WY₂O₆ (C2/m) was studied in DFT-PBEsol, where its formation energy equals -3.08 eV per atom. When WY2O6 (P2/c) is measured, the formation enthalpy is -2929 kJ/mol.